With DFT-PBEsol, we obtain for Bi4Ni4ScY3 [P-43m] a Voigt–Reuss–Hill shear modulus of 55.99 GPa, a VRH Young's modulus of 139.6 GPa, a highest Γ-point phonon frequency of the simulation cell of 202.2 cm⁻¹, a ΔH_mix relative to YNiBi (F-43m) and ScNiBi (F-43m) of 9.434 meV atom⁻¹, a Poisson's ratio from the Hill-averaged bulk and shear moduli of 0.247 and an isotropic aggregate V_P of 4.301 km s⁻¹.
With DFT-PBEsol, we obtain for w-boron nitride (P = 8 GPa) a Voigt–Reuss–Hill shear modulus of 402.7 GPa, a VRH Young's modulus of 913.3 GPa, an elastic stiffness coefficient c11 of 1001 GPa, an elastic stiffness coefficient c12 of 162.0 GPa and an elastic stiffness coefficient c13 of 75.68 GPa. Measurements on BN (cubic, F-43m) at ambient pressure find a shear modulus of 405 GPa (polycrystal, 298 K). Measurements on BN (α, P63/mmc) at ambient pressure find a Young's modulus of 33.73 GPa (ceramic, 298 K, hot-pressed, perpendicular to pressing direction).